r2SCAN run on CsAu3Te2 (cesium gold telluride) in P-3m1 finished: magnetic moment per atom = 0.0 μB per atom
PBE run on ThBeB in P-6m2 finished: magnetic moment per atom = 0.0 μB per atom
r2SCAN run on Li2Cd3SiAs4 in P-42m finished: magnetic moment per atom = 0.0 μB per atom
r2SCAN run on Cs3PO4 in Pnma finished: magnetic moment per atom = 0.0 μB per atom
r2SCAN+rVV10 run on CsTlTe2 (cesium thallium telluride) in I-4m2 finished: magnetic moment per atom = 0.0 μB per atom
r2SCAN run on LaSi (lanthanum silicide) in Cmcm (remark: the magnetic order is undecided) finished: magnetic moment per atom = 0.1 μB per atom
PBEsol run on LuZnSi (lutetium zinc silicide) in P-6m2 finished: magnetic moment per atom = 0.0 μB per atom
r2SCAN run on CsCu4S3 (cesium copper sulfide) in P4/mmm finished: magnetic moment per atom = 0.0 μB per atom
r2SCAN run on SrAlGeH in P3m1 finished: magnetic moment per atom = 0.0 μB per atom
r2SCAN run on Ti3NbPb2C2 (titanium niobium lead carbide) in P3m1 finished: magnetic moment per atom = 0.0 μB per atom
r2SCAN run on KIO3 in Cm finished: magnetic moment per atom = 0.0 μB per atom
r2SCAN run on MoBeB (molybdenum beryllium boride) in Pmmm finished: magnetic moment per atom = 0.0 μB per atom
r2SCAN+rVV10 run on TcSO6F in P2_1/c finished: magnetic moment per atom = 0.0 μB per atom
r2SCAN run on Zr4C3O in Pm-3m finished: magnetic moment per atom = 0.0 μB per atom
r2SCAN run on NaGeTe in P4/nmm finished: magnetic moment per atom = 0.0 μB per atom
r2SCAN run on YBiCu2S4 in P3m1 finished: magnetic moment per atom = 0.0 μB per atom
r2SCAN run on Li2SnTeO6 in R3 finished: magnetic moment per atom = 0.0 μB per atom
r2SCAN+rVV10 run on IrSbS in Pmn21 finished: magnetic moment per atom = 0.0 μB per atom
HSE06 run on NaLi2AuS2 in Ibam finished: magnetic moment per atom = 0.0 μB per atom
r2SCAN run on intermetallic MgAg4 in I4/m finished: magnetic moment per atom = 0.0 μB per atom
r2SCAN run on Cs3AsO4 in Imm2 finished: magnetic moment per atom = 0.0 μB per atom
r2SCAN run on NaBaFeH7 in C2221 finished: magnetic moment per atom = 0.0 μB per atom
r2SCAN+rVV10 run on In5Sn3Ta4S8 (indium tin tantalum sulfide) in P3m1 finished: magnetic moment per atom = 0.0 μB per atom
r2SCAN run on intermetallic SrMgPt in Pnma finished: magnetic moment per atom = 0.0 μB per atom
r2SCAN run on PbP in P-6m2 finished: magnetic moment per atom = 0.0 μB per atom
HSE06+D3 run on InBr in Cmcm finished: magnetic moment per atom = 0.0 μB per atom
r2SCAN+rVV10 run on antiperovskite Rb3AuO in Pm-3m finished: magnetic moment per atom = 0.0 μB per atom
r2SCAN run on intermetallic LuNiIn4 in Cmcm finished: magnetic moment per atom = 0.0 μB per atom
HSE06 run on CaThAs2 (calcium thorium arsenide) in R-3m finished: magnetic moment per atom = 0.0 μB per atom
r2SCAN run on Ca3SnN (calcium tin nitride) in Pm-3m finished: magnetic moment per atom = 0.1 μB per atom
r2SCAN+rVV10 run on Rb2PtI6 in Fm-3m finished: magnetic moment per atom = 0.0 μB per atom
r2SCAN run on Li2Ca2(CO3)3 in Amm2 finished: magnetic moment per atom = 0.0 μB per atom